Simulation summary

Calculations on Ag3ScF2Cl4 (I4/mmm) (on the lattice of Na3ScF2Cl4) with DFT-r2SCAN yield a mean NN distance of 2.354 Å and an average distance from the Ag site to its first coordination shell of 2.545 Å.
Calculations on PtCu4 (Immm) (+2.4% biaxial strain in the (001) plane, other dimensions held) with DFT-PBEsol yield a mean NN distance of 2.531 Å, a shortest center-to-vertex distance in the Pt coordination polyhedron of 2.623 Å and a maximum first-shell bond length around platinum of 2.728 Å.
Calculations on Nb4CN3 (Cmmm, #65) (+3% shear strain between [001] and [100]) with DFT-r2SCAN yield a mean NN distance of 2.165 Å, a shortest center-to-vertex distance in the N coordination polyhedron of 2.188 Å and a maximum first-shell bond length around nitrogen of 2.344 Å.
Calculations on Sr-122 (I4/mmm, #139) (on the lattice of CaFe2As2) with DFT-PBEsol yield a mean NN distance of 2.437 Å and an average distance from the Sr site to its 16 nearest neighbors of 3.169 Å.
Calculations on LuAu2In (Fm-3m, #225) (+3% biaxial strain in the (001) plane, other dimensions held) with DFT-r2SCAN yield a mean NN distance of 3.035 Å, a shortest center-to-vertex distance in the Au coordination polyhedron of 3.035 Å and a maximum first-shell bond length around gold of 3.035 Å.
Calculations on Ru2Co2PtAl5 (P4mm) (+2.4% uniaxial strain along [001], other dimensions held) with DFT-PBE yield a mean NN distance of 2.557 Å, a shortest center-to-vertex distance in the Pt coordination polyhedron of 2.672 Å and a maximum first-shell bond length around platinum of 3.124 Å.
With DFT-PBEsol, we obtain for GaScO3 (R-3c) (on the lattice of InScO3) a mean NN distance of 1.911 Å and an average distance from the Ga site to its 3 nearest neighbors of 1.846 Å.
With DFT-PBE, we obtain for SnSi4Ge5 (R3m, #160) (-3% biaxial strain in the (0001) plane, other dimensions held) a mean NN distance of 2.407 Å, a shortest center-to-vertex distance in the Sn coordination polyhedron of 2.535 Å and a maximum first-shell bond length around tin of 2.636 Å.
With DFT-PBE, we obtain for SnSi7 (P-43m, #215) (on the lattice of Si7Ge) a mean NN distance of 2.368 Å and an average distance from the Sn site to its 4 nearest neighbors of 2.503 Å.
With DFT-PBEsol, we obtain for zinc blende ZnO (+3.6% shear strain between [001] and [110]) a mean NN distance of 1.970 Å, a shortest center-to-vertex distance in the Zn coordination polyhedron of 1.970 Å and a maximum first-shell bond length around zinc of 1.972 Å.
With r2SCAN+D3(BJ), we obtain for osmium tetroxide (C2/c, #15) (remark: doubtful) a mean NN distance of 1.710 Å and an average distance from the Os site to its 4 nearest neighbors of 1.710 Å.
With DFT-PBEsol, we obtain for Cu2CdSnO4 (P-3m1, #164) (+2.4% shear strain between [1-100] and [11-20]) a mean NN distance of 1.897 Å, a shortest center-to-vertex distance in the O coordination polyhedron of 1.753 Å and a maximum first-shell bond length around oxygen of 1.850 Å.
Calculations on CoWP (Pnma) (+4.5% shear strain between [100] and [010]) with DFT-PBE yield a mean NN distance of 2.254 Å, a shortest center-to-vertex distance in the W coordination polyhedron of 2.386 Å and a maximum first-shell bond length around tungsten of 3.093 Å.
With DFT-PBE, we obtain for CoNi3Si4 (Pmc21, #26) (+2.4% biaxial strain in the (001) plane, other dimensions held) a mean NN distance of 2.309 Å, a shortest center-to-vertex distance in the Si coordination polyhedron of 2.284 Å and a maximum first-shell bond length around silicon of 2.692 Å.
Calculations on Li2RhAl (F-43m, #216) (+3.6% uniaxial strain along [110], other dimensions held) with DFT-r2SCAN yield a mean NN distance of 2.568 Å and a maximum first-shell bond length around lithium of 2.656 Å.
With DFT-PBEsol, we obtain for MgYGaSnN4 (Pm, #6) (on the lattice of MgInGaSnN4) a mean NN distance of 2.020 Å and an average distance from the Y site to its 4 nearest neighbors of 2.201 Å.
Calculations on a freestanding sheet of SnGeBi4S8 with DFT-PBE yield a mean NN distance of 2.720 Å, a geometric thickness (center to center of the outermost atoms) of 10.46 Å, an a of 4.008 Å, a unit-cell parameter b of 6.940 Å and an average distance from the S site to its first coordination shell of 2.913 Å.
Calculations on Cs3CdCl5 (I4/mcm, #140) (on the lattice of Cs3ZnCl5) with DFT-PBEsol yield a mean NN distance of 2.863 Å and an average distance from the Cd site to its 4 nearest neighbors of 2.437 Å.
With DFT-PBE, we obtain for magnesium peroxide (R-3m, #166) (+1.8% shear strain between [1-100] and [0001]) a mean NN distance of 1.690 Å, a shortest center-to-vertex distance in the O coordination polyhedron of 1.487 Å and a maximum first-shell bond length around oxygen of 1.487 Å.
With DFT-PBEsol, we obtain for ZrPtGe2 (Pmc21, #26) (on the lattice of ZrNiGe2) a mean NN distance of 2.546 Å and an average distance from the Pt site to its 6 nearest neighbors of 2.544 Å.
Calculations on a freestanding sheet of In3SbTe6 with DFT-PBEsol yield a mean NN distance of 2.865 Å, a geometric thickness (center to center of the outermost atoms) of 7.261 Å, an a of 4.245 Å, a unit-cell parameter b of 7.297 Å and an average distance from the In site to its 6 nearest neighbors of 3.018 Å.
Calculations on a freestanding sheet of cadmium bromide (-0.75% biaxial strain in its plane) with DFT-PBE yield a mean NN distance of 2.812 Å, a geometric thickness (center to center of the outermost atoms) of 3.164 Å, a shortest center-to-vertex distance in the Br coordination polyhedron of 2.812 Å and a maximum first-shell bond length around bromine of 2.812 Å.
With DFT-r2SCAN, we obtain for a freestanding sheet of SnSSe (-1.2% uniaxial strain along a shortest lattice vector) a mean NN distance of 2.621 Å, a geometric thickness (center to center of the outermost atoms) of 3.047 Å, a shortest center-to-vertex distance in the S coordination polyhedron of 2.590 Å, a maximum first-shell bond length around sulfur of 2.612 Å and an in-plane lateral strain of 0.298 %.
Calculations on ZrHfO4 (P21/c, #14) (on the lattice of ZrTiO4) with DFT-PBEsol yield a mean NN distance of 2.035 Å and an average distance from the Hf site to its 6 nearest neighbors of 2.035 Å.